First-principles data

gas-phase reaction NiCl2(PH3) → NiCl2 + PH3 by a collision-limit estimate on ωB97M-V//PBE0-D3(BJ) (remark: not checked against measurements; a ground state's spin is unsure) → log10(k∞,max/s⁻¹) at 200 °C 7.4, log10(k∞,max/s⁻¹) at 300 °C 8.9, log10(k∞,max/s⁻¹) at 400 °C 9.9
the gas-phase reaction AlF3(C2H4) → AlF3 + C2H4 by a collision-limit estimate on PBE0-D3(BJ) (remark: not checked against measurements) → log10(k∞,max/s⁻¹) at 200 °C 8.8, log10(k∞,max/s⁻¹) at 300 °C 10.1, log10(k∞,max/s⁻¹) at 400 °C 11.0